First-principles data

crystal  symmetry  system  functional  lowest optical phonon at the zone centre (negative if imaginary) [cm⁻¹]
SrMgZn2Ge2  P-3m1  (0001) in-plane biaxial strain of -2.4%, no out-of-plane cell relaxation  GGA-PBEsol  46.39